| Compound | Space group | Functional | 3p-projected electron count per P site in the occupied bands | Occupied P 3p band center relative to the Fermi level [eV] |
|---|---|---|---|---|
| Fe2CoRhP2 | Pmc21 | r2SCAN | 3.7 | -5.78 |